r2SCAN predicts that WPtAg (P4/nmm) (remark: without LO-TO splitting) has a highest-frequency Γ mode without LO–TO splitting of 219 cm⁻¹. PET-OMat-S (machine-learned potential) predicts that TaNb2W3 (P4/mmm) (remark: without LO-TO splitting) has a highest-frequency Γ mode without LO–TO splitting of 234 cm⁻¹. SevenNet-l3i5 (machine-learned potential) predicts that Ta2AgAl (I4/mmm) (remark: without LO-TO splitting) has a highest-frequency Γ mode without LO–TO splitting of 252 cm⁻¹. PBEsol+D3 gives monoclinic SeOF₂ (P2₁/m) (under 2 GPa) (remark: without LO-TO splitting) a highest-frequency Γ mode without LO–TO splitting of 929 cm⁻¹. r2SCAN predicts that trigonal MgBeAsH (P3m1) (in the MgBePH lattice) (remark: without LO-TO splitting) has a highest-frequency Γ mode without LO–TO splitting of 1607 cm⁻¹. PBEsol gives trigonal Hf₃NbAl₂ (P3̄m1) (remark: without LO-TO splitting) a highest-frequency Γ mode without LO–TO splitting of 315 cm⁻¹. HSEsol predicts that tetragonal VPt₃Zn₂ (P4/mmm) (remark: without LO-TO splitting) has a highest-frequency Γ mode without LO–TO splitting of 292 cm⁻¹. PET-OMAD-S (machine-learned potential) gives trigonal Al₃PNSb (P3m1) (remark: without LO-TO splitting) a highest-frequency Γ mode without LO–TO splitting of 713 cm⁻¹. r2SCAN gives NiAs-type SnCu (P6₃/mmc) (+4.5% shear, axes [0001] and [112̄0]) (remark: without LO-TO splitting) a highest-frequency Γ mode without LO–TO splitting of 229 cm⁻¹. B1WC gives RbMgBi (P4/nmm) (-2.25% biaxial strain in the (110) plane) (remark: without LO-TO splitting) a highest-frequency Γ mode without LO–TO splitting of 253 cm⁻¹. MACE-MPA-0 (machine-learned potential) gives hexagonal Sc₂GeN (P6₃/mmc) (remark: without LO-TO splitting) a highest-frequency Γ mode without LO–TO splitting of 414 cm⁻¹. LDA predicts that Ag3LiS2 (R-3m) (remark: doubtful: it relaxed to a cell whose proportions differ from the given one's by over 8%; without LO-TO splitting) has a highest-frequency Γ mode without LO–TO splitting of 515 cm⁻¹.